Computed values

## gas-phase dissociation Sb(tBu)Cl2⁺ → Sb(tBu)Cl⁺ + Cl
ωB97M-V//ωB97X-D3(BJ) results
remark: not checked against measurements
fragmentation energy at 0 K: 2.67 eV

## gas-phase dissociation NbF5(PMe3)⁻ → NbF4(PMe3) + F⁻
ωB97M-V//ωB97X-D3(BJ) results
remark: not checked against measurements
fragmentation energy at 0 K: 3.46 eV